Simulation summary

According to r2SCAN+rVV10, a lone Pb adatom on the Ru(0001)-(1×1)-H surface with H at the fcc sites has a closest H separation at the diffusion saddle point (lowest-barrier hop) of 2.24 Å, an elevation above the unadsorbed surface's outermost atom at the activated state of the easiest hop of 1.48 Å, a Bader charge at the transition state of the lowest-barrier hop of 0.64 e and a size of the adatom's Hirshfeld spin moment at the activated state of the easiest hop of 0.00 μ_B.
At the r2SCAN level, RuO2 (P4_2/mnm, No. 136) (rutile type, shear system (010)[001], other stress components held at zero) (remark: run without spin, though a magnetic state lies lower at the highest stress) shows an effective elastic constant of the slowest sound wave at shear strain γ = 17.5% of 32.8 GPa and an effective elastic constant of the slowest sound wave at shear strain γ = 24.5% of 32.7 GPa.
At the r2SCAN+rVV10 level, antipolar Pbca-Hf0.5Zr0.5O2 with 12.5% of the host cations replaced by yttrium and 3.12% of the oxygen sites left vacant to compensate (-2% biaxial strain relative to the polar phase's (111) plane, lowest-energy orientation for this phase, one Hf14Zr14Y4O62 SQS cell) shows a volume per cation site of 33.40 Å³ and a mean of the two in-plane normal stresses (positive in tension) of -7.0 GPa.
At the r2SCAN with half a core hole level, an O atom (neighbours Zn at 2.03 Å (which has 4 O), In at 2.14 Å (5 O), In at 2.25 Å (6 O), In at 2.29 Å (6 O); 2.67 Å from the defect) at an O vacancy (charge 0; the missing O was bonded to 3 In and 1 Zn; nearest metals In at 1.7 Å, In at 2.2 Å, Zn at 2.3 Å, In at 2.7 Å and Zn at 3.4 Å) in amorphous InZnO_x (In/Zn = 2/1) (remark: such values missed their lab check; a learned potential made the glass; it may ionize in a larger cell) shows an O K-edge XAS onset shift vs. the same atom in the defect-free structure of -0.01 eV and an O K-edge NEXAFS centroid shift referenced to the same atom without the defect of -0.39 eV.